NaRuO3 (space group P21/m) by DFT-PBEsol (remark: without LO-TO splitting) -> highest zone-center phonon frequency 853 cm-1